DFT results

Within HSE06, rhombohedral HfTiCN (R3m) (at p = 7.5 GPa) is found to have a lowest zone-centre optic mode frequency (negative when imaginary) of 192.3 cm⁻¹.
Hf4CN3 (I4/mmm) was studied in PBEsol, where its lowest zone-centre optic mode frequency (negative when imaginary) equals 115.9 cm⁻¹, its basal-plane ρ_e-ph at room temperature equals 10.48 uOhm cm, its phonon contribution to the c-axis resistivity at room temperature equals 18.70 uOhm cm, its EPC constant λ equals 0.537 and its average distance an electron travels between collisions at room temperature equals 8.061 nm.